Computed values

monoclinic HfO$_2$ (P2$_1$/c, No. 14), Mg–Si complex (Mg$_{\mathrm{Hf}}$–Si$_{\mathrm{Hf}}$), charge -1, spin 1/2, about C1 symmetry, nucleus: Hf with 7 O at 2.00 to 2.26 Å, 2.2 Å from the atom with the most spin by PBEsol on HSE06 geometries (remark: this charge is never the stable one; the isotropic part lacks core polarization) -> isotropic hyperfine coupling constant of ¹⁷⁷Hf -15.7 MHz, ¹⁷⁷Hf anisotropic hyperfine parameter b (A∥ = a + 2b) -0.48 MHz